Simulation summary

Zr-Ir-Co compound ZrIrCo4 (space group No. 216) by OFR2 (remark: doubtful: it includes the strain energy of another functional's geometry) -> E_form -0.3 eV atom⁻¹
Bi3SbSe2Te4 (space group No. 6), +1% (010) biaxial strain by rev-vdW-DF2 -> atomic volume 33 Å^3/atom
Bi4S3Te3 (space group No. 160) by rev-vdW-DF2 -> E_form -0.4 eV atom⁻¹
Nb2Ni5Pd5 (space group Pmmm) by MS2 (remark: doubtful: it includes the strain energy of another functional's geometry) -> E_form -0.2 eV atom⁻¹
Sc5Ag4Cd (space group P4/mmm), on the lattice of Sc5Ag4In by r2SCAN -> avg. NN distance rNN 2.968 Å, average of the 14 shortest interatomic distances from the Cd site 3.247 Å
Al6BAs7 (space group R3m), on the lattice of Al6BP7 by HSE06 -> theoretical band gap Eg 1.5 eV
fcc Ar by PET-OMAD-S+D3(BJ) (machine-learned potential) -> atomic volume 39 Å^3/atom
SrPd3Ge (strontium palladium germanide) (space group No. 74) by r²SCAN+rVV10 -> D(E) averaged from about 0.2 eV below to about 0.2 eV above EF 0.399 states/eV per atom
C2HCl5 (space group No. 14) by PET-OMAD-S+D3(BJ) (machine-learned potential) -> E_form -0.3 eV atom⁻¹
V-W compound V4W3 (space group No. 139), strained +2.4% in shear between [110] and [001] by r2SCAN -> theoretical band gap Eg 0.0 eV
Y6As2SbBi3 (space group C2/m), -4.5% uniaxial strain along [100] by PET-MAD-S 1.6 (machine-learned potential) -> strain energy per atom 23.95 meV/atom, uniaxial tensile stress (negative in compression) -6.245 GPa
Ni-In compound Ni4In5 (space group No. 139) by r2SCAN (remark: doubtful: the cell is unstable against strain in DFT) -> elastic tensor component C11 150.2 GPa, elastic tensor component C12 84.90 GPa, elastic tensor component C13 83.94 GPa, elastic tensor component C33 137.2 GPa, elastic tensor component C44 -25.34 GPa
CdGa4As4Se (space group Cm) by LDA (remark: doubtful: the gap is so narrow that the bands may be crossed or inverted) -> theoretical Eg^dir 0.133 eV
YSi3 (yttrium silicide) (space group No. 221) by HSE06 -> D(E) averaged from about 0.4 eV below to about 0.4 eV above EF 0.364 states/eV per atom
TiHfSi4C6 (space group No. 8) by r2SCAN -> onset of the high-absorption region (α ≥ 10/μm) 2.666 eV, reflectivity at 589 nm 32.13 %, optical constant n at 589 nm 3.615, extinction coefficient at 589 nm 0.081, optical constant n at 193 nm 2.126, extinction coefficient at 193 nm 1.664
BiNiO3 (bismuth nickel oxide) (space group No. 161) by PET-OMat-S (machine-learned potential) (remark: doubtful: it relaxed to a cell whose proportions differ from the given one's by over 8%) -> atomic volume 13 Å^3/atom
K2H2Te (space group No. 15) by HLE17 -> conduction-band effective mass 0.63 m0
Sr2CrNbO6 (space group C2/m), spins ferromagnetic by HSE06 -> magnetization M 0.3 μ_B/atom
HfBaSb2O8 (space group No. 12), -0.75% (001) biaxial strain by r2SCAN -> strain energy per atom 0.786 meV/atom, mean in-plane normal stress in the tension-positive convention -0.774 GPa
AuGe4CdSb4 (space group No. 3), external pressure of 3 GPa by WC -> D(E) averaged from about 0.2 eV below to about 0.2 eV above EF 0.416 states/eV per atom
Sc2ZnSb4 (scandium zinc antimonide) (space group No. 115), -1.6% (001) biaxial strain by r2SCAN (remark: doubtful: the k-mesh, or the interpolation on it, may be too coarse) -> D(E) averaged from about 0.2 eV below to about 0.2 eV above EF 0.273 states/eV per atom
Fe-Zn compound Fe5Zn (space group No. 123) by PET-OMat-S (machine-learned potential) -> bulk modulus B0 112 GPa
In2PtGeO6 (space group No. 146), +3.6% [0001] uniaxial strain by PBEsol -> strain energy per atom 4.706 meV/atom, uniaxial tensile stress (negative in compression) 3.749 GPa
KLu2NbO6 (potassium lutetium niobium oxide) (space group No. 14) by r2SCAN -> conduction-band effective mass 1.39 m0
Hf2ZrCr3N6 (hafnium zirconium chromium nitride) (space group No. 189), with the lattice vectors of Hf2ZrMo3N6 by LDA (remark: doubtful: the average over energy may be far from the value at the Fermi level itself, and can even change the other way) -> D(E) averaged from about 0.4 eV below to about 0.4 eV above EF 0.686 states/eV per atom
Ga2CuRh2MnTi2 (space group No. 115) by r2SCAN -> atomic volume 13 Å^3/atom
TiZrNbN2 (titanium zirconium niobium nitride) (space group No. 160) by PET-OMat-S (machine-learned potential) (remark: without LO-TO splitting) -> highest Γ-point phonon frequency 534 1/cm
SrTiNiAs2 (strontium titanium nickel arsenide) (space group No. 5) by r2SCAN -> density 5.590 g/cm^3, avg. NN distance rNN 2.585 Å, a-axis lattice constant 5.689 Å, unit-cell parameter b 16.89 Å, cell parameter along the c axis 6.988 Å, β (conventional cell) 114.0 degrees
Sr-Mg-Au-Pb compound SrMg2Au2Pb2 (space group No. 166) by rSCAN -> D(E) averaged from about 0.2 eV below to about 0.2 eV above EF 0.287 states/eV per atom
Mn-Fe-Co-Pt compound MnFe8Co3Pt4 (space group No. 99) by PET-OMat-S (machine-learned potential) -> polycrystalline shear modulus in the Voigt-Reuss-Hill approximation 71.52 GPa, modulus of elasticity (Hill average) 191.0 GPa, elastic tensor component C11 274.7 GPa, elastic tensor component C12 130.3 GPa, elastic tensor component C13 170.4 GPa, elastic tensor component C33 248.4 GPa
Nb-Cu-Pt compound Nb16CuPt (space group No. 65) by HSE06 -> D(E) averaged from about 0.4 eV below to about 0.4 eV above EF 0.760 states/eV per atom
NiGe2 (nickel germanide) (space group No. 64), +1% (010) biaxial strain by PBEsol -> atomic volume 15 Å^3/atom